{"compound": "ordered Hf0.5Zr0.5SiS", "space_group": "Imma, orthorhombic", "method": "BLYP", "energy of mixing from ZrSiS and HfSiS in the P4/nmm structure [meV/atom]": 0.327}